Mg-V-Pt compound Mg$_2$VPt$_9$ [P4/mmm, tetragonal] | r2SCAN meta-GGA | quadrupole coupling size (V) 0.762 MHz | highest NQR line (V) 0.163 MHz
Sc-Ir-Ga compound ScIr$_2$Ga$_2$ [P4/mbm, tetragonal] | r2SCAN meta-GGA | electrons per atom (filled shells, Sc 3d) 1.8 | band centre from the Fermi level (filled shells, Sc 3d) -2.42 eV | electrons per atom (filled shells, Ir 5d) 8.1 | band centre from the Fermi level (filled shells, Ir 5d) -3.14 eV | electrons per atom (filled shells, Ga 4s) 1.0 | band centre from the Fermi level (filled shells, Ga 4s) -8.07 eV
Cs2PdClF3 [Amm2] | r2SCAN meta-GGA | mean electron mass 3.40 m_e
Rb$_3$LiPtO$_4$ (rubidium lithium platinum oxide) [C2/c, monoclinic] | r2SCAN shifted to the HSE06 gap | refractive index at 589 nm (along b) 1.90 | refractive index at 589 nm (at 11° from c) 2.01 | refractive index at 589 nm (at 26° from a) 2.45
Rh-Ta-In compound Rh$_2$TaIn [P4/mmm, tetragonal] | r2SCAN meta-GGA | energy of formation -0.5 eV/atom
Zr-Co-Pt-In compound ZrCoPtIn [F$\bar{4}$3m, cubic] | r2SCAN meta-GGA | states at the Fermi level per eV per atom of its element (Zr 4d) 0.41 | states at the Fermi level per eV per atom of its element (Co 3d) 0.18 | states at the Fermi level per eV per atom of its element (Pt 5d) 0.18 | states at the Fermi level per eV per atom of its element (In 5s) 0.011 | states at the Fermi level per eV per atom of its element (In 5p) 0.18
Rb$_2$Ni(SeO$_4$)$_2$·6H$_2$O [P2$_1$/c, monoclinic] | r2SCAN+U | mean Bader basin volume (Rb) 27.3 Å³ | mean Bader basin volume (Ni) 9.0 Å³ | mean Bader basin volume (H) 1.7 Å³ | mean Bader basin volume (Se) 8.7 Å³ | mean Bader basin volume (O) 17.9 Å³
ordered Ba$_{0.5}$Sr$_{0.5}$S [P4/mmm, tetragonal] | r2SCAN+rVV10 | energy above hull 36 meV/atom | cohesive energy 5.01 eV/atom | density 3.98 g/cm³
Ca-Cu-In compound CaCu$_2$In$_2$ [C2/m, monoclinic] | r2SCAN meta-GGA | field gradient Vzz (Ca) -2.53 ×10²¹ V/m² | field gradient's asymmetry (Ca) 0.96 | quadrupole coupling size (Ca) 2.49 MHz | highest NQR line (Ca) 0.480 MHz | field gradient Vzz (Cu) 4.33 ×10²¹ V/m² | field gradient's asymmetry (Cu) 0.13
K$_3$BaPu$_2$O$_9$ (potassium barium plutonium oxide) [Cm, monoclinic] | r2SCAN shifted to the HSE06 gap | refractive index at long wavelengths 2.06 | electronic permittivity 4.22 | refractive index at 589 nm 2.16 | birefringence at long wavelengths 0.035 | birefringence at 589 nm 0.039 | onset of direct absorption at 1 per μm 2.68 eV
EuLuF$_5$ (europium lutetium fluoride) [C2/c, monoclinic] | r2SCAN meta-GGA | electron mass (along b) 0.55 m_e | electron mass (normal to the bc plane) 0.60 m_e | electron mass (along c) 0.62 m_e
LaCu8Zn4 [I4/mmm] | r2SCAN meta-GGA | states at the Fermi level 0.42 per eV per atom